Simulation summary

Al₄P₂AsSb (Pmm2), +2% [010] uniaxial strain, lateral dimensions fixed | PBE+D3 | theoretical band-gap energy: 0.61 eV
CaNa₂OF₂ (P4/mmm), +1% [001] uniaxial strain, lateral dimensions fixed | PBE | theoretical band-gap energy: 2.21 eV